Relaxed structures from a DFT study of a Si vacancy near the interface of ZrO2/SiO2 on Si(001)

They can include metastable forms and reference structures, such as a clean host or a free molecule. Learned potentials proposed many of the starting structures, and made any amorphous part.

A periodic cell (H8O260Si243Zr66, charge +1, net moment 1 μB), relaxed in HSE06:
577
Lattice="10.8885 10.8885 0 -10.8885 10.8885 0 1.0815 -0.3679 38.1182" pbc="T T T"
O -8.028 13.566 0.181
O 2.862 13.565 0.184
O -2.561 18.955 0.245
O -2.559 8.06 0.252
Si -1.424 9.22 0.302
Si -6.854 14.693 0.308
Si 4.037 14.69 0.31
Si -1.422 20.112 0.296
Si 1.597 1.682 0.429
Si 2.006 7.006 0.393
Si 1.599 12.57 0.433
Si 2.008 17.896 0.388
Si -3.685 6.925 0.526
Si -6.779 9.344 0.465
Si 4.11 9.342 0.463
Si -3.684 17.819 0.52
Si -1.711 3.524 0.648
Si -3.382 12.639 0.596
Si 7.507 12.637 0.594
Si -1.71 14.414 0.649
Si 0.247 8.096 1.579
Si 0.246 18.985 1.572
Si 3.022 5.409 1.739
Si -8.065 10.896 1.65
Si -2.414 10.856 1.744
Si 2.827 10.895 1.651
Si 8.475 10.856 1.742
Si -5.218 13.619 1.686
Si 5.672 13.613 1.686
Si 3.022 16.298 1.736
Si -2.583 5.33 1.835
Si -5.254 8.14 1.783
Si 5.636 8.141 1.781
Si -2.583 16.226 1.829
Si 0.102 2.704 1.878
Si 0.103 13.596 1.879
Si -1.101 6.738 3.026
Si -9.363 9.481 3.028
Si 1.531 9.481 3.029
Si -6.62 12.217 3.007
Si 4.273 12.213 3.01
Si -1.102 17.631 3.023
Si 1.558 4.102 3.091
Si -3.856 9.519 3.08
Si 7.034 9.518 3.08
Si 1.561 14.993 3.092
Si -1.107 1.238 3.218
Si -3.967 4.043 3.19
Si -6.553 6.744 3.154
Si 4.339 6.745 3.152
Si -1.106 12.128 3.218
Si -3.966 14.944 3.186
Si -7.984 8.134 4.416
Si -2.484 8.108 4.4
Si 2.912 8.134 4.418
Si -5.265 10.862 4.414
Si 5.629 10.857 4.42
Si -7.965 13.574 4.407
Si 2.929 13.575 4.406
Si -2.484 18.998 4.402
Si -2.545 2.64 4.473
Si 0.209 5.426 4.47
Si -10.641 10.777 4.525
Si 0.254 10.781 4.522
Si -2.542 13.543 4.464
Si 0.21 16.321 4.467
Si -5.251 5.406 4.561
Si -5.251 16.3 4.565
Si -1.169 4.033 5.802
Si 4.248 4.025 5.832
Si -3.837 6.775 5.827
Si 1.568 6.783 5.808
Si -1.152 9.44 5.822
Si -6.61 9.486 5.789
Si 4.288 9.483 5.798
Si -9.291 12.203 5.814
Si -3.909 12.196 5.807
Si 1.607 12.204 5.813
Si 6.985 12.174 5.829
Si -1.157 14.923 5.801
Si 4.253 14.91 5.834
Si -3.833 17.665 5.834
Si 1.561 17.675 5.814
Si -1.155 20.324 5.833
Si -2.527 10.827 7.138
Si 0.191 2.661 7.157
Si -2.506 5.394 7.198
Si 2.907 5.41 7.171
Si -5.234 8.128 7.16
Si 0.204 8.096 7.191
Si 5.662 8.125 7.179
Si -7.948 10.847 7.188
Si 2.952 10.849 7.19
Si 8.355 10.793 7.18
Si -5.257 13.559 7.168
Si 0.215 13.559 7.159
Si 5.641 13.556 7.171
Si -2.499 16.277 7.196
Si 2.911 16.304 7.165
Si 0.197 18.985 7.206
Si 1.531 4.058 8.505
Si 4.299 6.744 8.532
Si -3.867 9.484 8.518
Si 1.57 9.465 8.521
Si -6.585 12.209 8.548
Si -1.17 12.19 8.498
Si 9.706 12.18 8.519
Si -3.889 14.906 8.527
Si 1.57 14.94 8.517
Si 6.992 14.915 8.535
Si 4.289 17.644 8.524
Si 1.563 20.359 8.535
Si -1.157 6.761 8.57
Si 7.032 9.432 8.589
Si 4.324 12.201 8.554
Si -1.149 17.624 8.582
Si 2.905 2.711 9.841
Si 0.169 10.802 9.85
Si 0.191 5.386 9.913
Si 5.644 5.364 9.905
Si -7.939 8.131 9.896
Si -2.533 8.134 9.918
Si 2.953 8.121 9.889
Si -5.2 10.847 9.882
Si 5.701 10.845 9.912
Si 11.039 10.79 9.876
Si -2.535 13.537 9.879
Si 8.341 13.537 9.892
Si 2.969 13.614 9.864
Si 0.228 16.273 9.914
Si 5.64 16.282 9.9
Si 8.356 8.027 10.001
Si 1.54 1.315 11.113
Si 1.595 12.178 11.075
Si -1.219 4.035 11.234
Si 1.561 6.781 11.241
Si -6.536 9.491 11.233
Si 4.361 9.464 11.238
Si -1.156 14.884 11.211
Si 4.275 4.026 11.263
Si -3.913 6.77 11.257
Si 9.699 9.448 11.329
Si -1.197 9.51 11.306
Si -3.866 12.184 11.293
Si 7.021 12.19 11.332
Si 4.307 14.943 11.317
Si 1.589 17.655 11.26
Si 6.995 6.599 11.386
Si -7.93 10.924 12.44
Si 2.983 10.914 12.446
Si 0.222 13.444 12.432
Si 0.153 2.599 12.466
Si -2.566 5.415 12.612
Si 2.906 5.413 12.602
Si 0.197 8.13 12.611
Si -5.317 13.48 12.581
Si 0.238 18.999 12.646
Si -5.216 8.14 12.67
Si 5.712 8.113 12.668
Si 8.337 10.797 12.74
Si 5.677 13.574 12.701
Si 2.955 16.357 12.661
Si -2.566 10.837 12.751
Si -2.431 16.146 12.752
Si 1.506 14.87 13.732
Si 1.495 3.983 13.761
Si -9.222 9.568 13.795
Si 1.608 9.605 13.771
Si -1.179 6.777 13.962
Si 4.112 6.96 13.976
Si -6.627 12.154 13.982
Si 4.269 12.174 13.976
Si 9.774 12.172 13.978
Si -1.132 12.252 13.971
O -2.957 15.066 13.955
Si -1.097 17.621 14.021
Si 6.999 14.973 14.076
Si 4.24 17.777 14.094
Si -3.894 9.446 14.183
Si 7.009 9.424 14.193
Si -1.971 14.2 15.003
Si 2.624 2.497 15.125
Si 0.021 5.149 15.107
Si 2.608 13.389 15.127
Si -0.133 15.788 15.094
Si 0.565 0.166 15.203
Si -2.179 2.929 15.241
Si 0.517 11.087 15.216
Si -7.62 8.742 15.274
Si 3.226 8.822 15.267
Si -5.795 10.359 15.278
Si 5.107 10.373 15.274
Si -5.047 5.74 15.36
Si -2.658 7.819 15.498
Si 8.268 7.794 15.498
Si 5.543 6.203 15.598
O 1.565 1.374 15.656
O -1.065 4.05 15.705
O 1.557 12.259 15.661
O -3.831 6.734 15.799
O 7.044 6.673 15.751
H 0.819 5.774 16.183
O -2.792 13.68 16.325
H 0.554 16.164 16.333
O 3.05 3.334 16.458
O 3.017 14.216 16.461
O 0.289 10.25 16.608
O 8.175 13.052 16.581
O 0.309 21.126 16.599
O 2.477 8.676 16.735
H -5.505 10.799 16.673
H 5.383 10.767 16.683
O 2.478 19.524 16.739
O 5.108 16.289 16.771
O 5.007 5.564 16.93
O -1.985 8.09 16.976
O -2.04 18.935 17.014
Si 1.261 9.379 17.592
Si 1.28 20.255 17.583
Si -3.022 13.778 17.94
O 6.492 14.455 17.926
Si 2.553 3.38 18.003
O -0.864 5.925 18.026
Si 2.601 14.271 18.026
O -4.454 14.549 18.019
O 1.046 3.994 18.114
Si 7.862 13.611 18.069
O -0.835 16.845 18.082
Si -1.114 7.512 18.231
O 1.102 14.902 18.206
Si 5.328 15.542 18.179
Si 5.25 4.703 18.303
O 0.327 8.246 18.253
Si -1.123 18.422 18.276
O 0.304 19.171 18.27
O -1.667 3.488 18.541
O -1.622 14.427 18.472
O -8.256 12.784 18.594
O 2.666 12.781 18.616
O 3.772 4.207 18.721
Si -0.402 4.514 18.697
O -8.925 10.265 18.736
O 1.943 10.273 18.747
O 3.852 15.079 18.686
Si -0.355 15.435 18.739
O -3.339 12.444 18.799
O 7.445 12.427 19.057
O -4.94 5.586 19.345
O 5.858 5.654 19.444
Si -8.845 11.653 19.571
Si 2.058 11.658 19.589
O -1.882 7.77 19.656
O -1.899 18.683 19.696
O -4.239 10.195 19.95
O 0.543 1.26 19.951
O 0.569 12.174 19.972
O 6.632 10.127 20.065
Si -3.369 11.566 20.183
O -0.178 4.766 20.264
Si 7.519 11.473 20.346
O -0.188 15.668 20.308
O -1.793 11.249 20.46
O 9.109 11.168 20.532
Si -4.507 5.242 20.872
O -7.961 11.508 20.905
O 2.938 11.487 20.924
Si -4.524 16.141 20.941
Si -0.509 1.051 21.137
O -3.062 4.595 21.149
Si -0.522 11.967 21.123
O -3.077 15.481 21.14
Si -1.683 8.036 21.253
Zr -4.886 8.889 21.286
Si -1.705 18.931 21.299
Zr 5.966 8.866 21.415
O 5.296 15.094 21.515
O -4.521 6.718 21.556
O 6.365 6.718 21.635
O -0.498 8.986 21.604
O -3.876 12.237 21.565
O -5.608 15.088 21.554
O 7.063 12.131 21.737
O 3.277 16.696 21.744
O -0.507 19.864 21.651
O 3.258 5.806 21.774
Zr -1.172 4.504 21.893
O -0.855 13.355 21.946
Zr -1.193 15.398 21.927
O -0.863 2.443 21.952
O -6.707 8.284 21.965
O 4.124 8.277 21.962
O -3.032 8.643 22.03
O -1.567 6.642 22.123
O 7.854 8.642 22.114
O -1.59 17.527 22.149
O 2.836 3.205 22.241
O 2.874 14.079 22.235
O 1.584 18.629 22.218
Si 3.883 4.412 22.302
O 1.538 7.716 22.261
Si 3.906 15.303 22.277
O 0.156 0.312 22.419
O 0.083 11.197 22.417
Si 3.01 7.229 22.483
Si 3.049 18.122 22.454
O -5.453 10.323 22.594
O 5.342 10.344 22.686
Zr -7.772 11.971 22.827
Zr 3.159 11.955 22.841
O 0.389 4.845 23.231
Zr 0.673 9.266 23.198
O 0.393 15.733 23.239
Zr 0.708 20.143 23.195
O -8.287 10.003 23.344
Zr -3.317 6.688 23.391
O 2.561 10.003 23.373
Zr 7.582 6.708 23.456
Zr -4.302 11.838 23.508
Zr 6.579 11.791 23.641
O -6.017 12.865 23.625
O 4.885 12.876 23.697
O 1.588 1.861 23.815
O 1.594 12.737 23.785
O -4.418 5.073 23.929
O 3.856 15.532 23.927
O -4.421 15.966 23.943
O 3.849 4.63 23.952
O -2.037 4.922 24.008
O -2.483 12.942 24.038
O -2.035 15.818 24.033
Zr -0.462 1.575 24.056
O 3.341 7.254 24.147
Zr -0.461 12.466 24.05
O 8.41 12.936 24.1
O 3.364 18.139 24.119
O -4.989 7.663 24.158
O 5.875 7.678 24.164
Zr -6.42 9.254 24.19
Zr 1.857 14.752 24.241
Zr 1.838 3.872 24.263
Zr 4.416 9.258 24.261
Zr -0.473 6.076 24.82
O 0.566 7.882 24.773
O -0.244 10.661 24.845
O 10.641 10.656 24.844
Zr -0.455 16.953 24.847
O 0.592 18.754 24.755
O -2.169 7.489 24.861
O -4.646 10.243 24.918
O -2.145 18.391 24.903
O 6.234 10.201 24.998
Zr 5.029 5.978 25.113
Zr -3.388 14.556 25.142
Zr 7.512 14.56 25.142
Zr 5.038 16.867 25.095
O 3.714 11.232 25.193
O -7.18 11.257 25.161
O 0.118 13.998 25.346
O 0.108 3.107 25.357
O 1.367 5.525 25.556
O -4.315 12.635 25.565
O 6.584 12.616 25.642
O 1.392 16.407 25.554
Zr -6.352 13.115 25.796
Zr 4.544 13.123 25.841
O 2.712 3.053 25.988
O 2.713 13.937 25.977
O 5.591 14.944 26.043
Zr 2.13 7.35 26.14
O -7.167 8.813 26.097
O -5.303 14.945 26.055
Zr 2.159 18.242 26.121
O 3.707 8.798 26.158
O -4.179 6.303 26.451
O 6.709 6.304 26.45
O 3.745 6.066 26.637
O -2.282 9.797 26.607
O 8.61 9.803 26.645
O 3.764 16.96 26.629
O -1.112 6.042 26.697
O -1.093 16.92 26.72
Zr -4.074 10.695 26.813
Zr -2.586 7.619 26.876
Zr 8.308 7.621 26.911
Zr -0.366 10.452 26.911
Zr 10.531 10.456 26.912
Zr 6.813 10.682 26.882
O 1.48 0.814 26.99
O -2.896 3.785 27.041
O 1.285 9.162 27.013
Zr -7.85 10.498 27.014
O 1.476 11.706 27
O -2.898 14.667 27.036
O 1.293 20.044 26.995
Zr 3.028 10.5 27.051
O -0.953 12.382 27.147
O -0.947 1.494 27.168
Zr 0.943 2.755 27.261
Zr 0.94 13.648 27.252
O -6.165 11.812 27.432
O 4.718 11.807 27.468
O -4.401 8.887 27.67
O 6.508 8.856 27.703
Zr -4.379 4.947 28.021
Zr -4.383 15.827 28.023
O -0.91 7.979 28.129
O -0.905 18.858 28.148
O 1.889 6.899 28.19
O 1.91 17.793 28.178
O -0.493 3.96 28.325
O -3.626 12.059 28.265
O 7.271 12.058 28.312
O -0.496 14.836 28.328
O 2.257 3.79 28.446
O 2.259 14.675 28.439
Zr -1.996 13.397 28.535
Zr 8.897 13.411 28.544
Zr 3.361 5.498 28.637
O -5.969 14.586 28.6
O 4.924 14.579 28.584
Zr 3.364 16.388 28.63
O -2.855 6.216 28.673
O -2.854 17.094 28.68
Zr -0.924 5.908 28.872
Zr -0.922 16.784 28.888
O -5.678 6.426 28.975
O 5.209 6.419 28.98
O -8.074 9.711 28.997
O 2.794 9.715 29.027
O -0.264 10.368 29.01
O 10.641 10.361 29.009
Zr 0.831 8.549 29.129
Zr 0.848 19.43 29.121
Zr -5.279 12.785 29.338
Zr 5.613 12.798 29.353
O 0.893 1.908 29.52
Zr 5.787 8.349 29.548
Zr -5.103 8.369 29.524
O 0.891 12.795 29.527
O -3.583 14.364 29.554
O 7.306 14.375 29.564
O -5.475 10.529 29.801
O 5.415 10.511 29.803
O -7.159 12.421 30.017
O 3.735 12.422 30.034
O 0.155 6.983 30.257
O 0.177 17.865 30.256
Zr 2.349 2.987 30.352
O -1.652 12.755 30.424
O 9.248 12.76 30.429
Zr 2.348 13.874 30.35
O 2.871 5.129 30.516
O -3.504 8.25 30.539
O 2.88 16.012 30.509
O 7.392 8.232 30.551
Zr -7.276 10.385 30.665
Zr 3.623 10.384 30.681
Zr 0 11.395 30.748
Zr 10.893 11.394 30.742
O -1.329 4.643 30.94
O -1.328 15.533 30.941
O 0.913 9.386 31.044
O 0.942 20.274 31.033
O -6.439 8.516 31.058
O 4.447 8.508 31.075
O -5.03 13.39 31.411
O 5.861 13.393 31.421
Zr -2.963 14.146 31.565
Zr 7.931 14.149 31.573
O 1.956 0.887 31.764
O 1.952 11.772 31.771
O 1.079 14.595 31.849
O 1.078 3.702 31.852
Si -3.176 8.439 32.109
Si 7.723 8.431 32.118
O 3.539 3.419 32.212
Si -0.291 4.509 32.157
O 3.537 14.306 32.215
Si -0.29 15.401 32.16
O -3.801 4.946 32.274
Zr 0.274 7.906 32.326
O -3.806 15.832 32.268
Zr 0.289 18.797 32.32
O 2.429 7.234 32.437
O -1.712 7.888 32.37
O 9.889 10.984 32.443
O 2.436 18.123 32.426
O -1.698 18.775 32.371
O -3.427 9.982 32.494
O 7.468 9.975 32.496
O -1.005 10.994 32.451
Zr 2.534 5.203 32.636
Zr 2.539 16.094 32.632
Si -6.048 13.502 32.681
Si 4.838 13.501 32.686
O 0.357 5.844 32.778
O -3.051 12.623 32.815
O 7.843 12.616 32.812
O 0.361 16.736 32.779
O -4.357 7.609 32.938
O 6.542 7.604 32.949
O -7.686 9.862 32.866
O 3.201 9.861 32.874
Zr -6.806 7.987 33.148
Si 8.425 11.148 33.102
Si -2.472 11.154 33.105
O -6.637 12.029 33.052
O 4.25 12.027 33.053
O 4.757 16.86 33.149
O 4.758 5.973 33.156
Zr 4.075 7.983 33.161
Si -8.144 11.387 33.152
Si 2.74 11.386 33.158
O -1.076 3.609 33.29
Si -4.488 5.963 33.288
Si 6.403 5.959 33.289
O -1.071 14.499 33.293
O -5.456 14.194 34.036
O 5.432 14.192 34.04
O 0.291 8.714 34.14
O 0.301 19.604 34.135
O 1.924 0.797 34.476
O 1.923 11.682 34.484
O 2.439 5.223 34.594
O 2.443 16.114 34.59
O -3.687 5.852 34.704
O -2.612 10.964 34.726
O 8.286 10.962 34.724
O -3.678 16.728 34.701
Si -0.879 3.438 34.941
Si -0.875 14.326 34.943
O 3.42 7.627 35.013
O 3.427 18.517 35.001
O 0.64 2.882 35.306
O 0.644 13.77 35.31
O 3.498 2.515 35.534
O -1.249 4.901 35.509
O -1.626 7.451 35.46
O -2.065 13.386 35.461
O 3.501 13.399 35.538
O 8.821 13.386 35.46
O -1.241 15.789 35.514
O -1.619 18.339 35.454
Si 1.969 1.935 35.638
Si 2.449 6.461 35.632
Si -0.135 8.126 35.572
Si 1.97 12.822 35.643
Si -5.766 13.665 35.561
Si 5.124 13.66 35.565
Si 2.457 17.353 35.625
Si -0.129 19.016 35.567
Si -2.399 6.048 35.683
Si 7.836 12.125 35.748
O 6.225 12.448 35.698
O -4.665 12.455 35.7
Si -2.393 16.936 35.68
Si -3.055 12.13 35.75
O 0.946 6.982 35.927
O 0.954 17.875 35.925
O -0.087 9.189 36.831
O -5.45 14.648 36.829
O 5.443 14.642 36.831
O -0.084 20.08 36.825
O 1.888 1.218 37.091
O 2.872 5.879 37.091
O 1.888 12.104 37.096
O 2.881 16.771 37.084
O -3.028 5.974 37.179
O -3.027 16.868 37.175
O -2.729 11.661 37.253
O 8.162 11.657 37.251
H -0.151 3.586 37.439
H 5.842 9.549 37.374
H -5.044 9.552 37.379
H -0.149 14.473 37.44
O -6.781 7.849 38.107
O 4.107 7.845 38.108
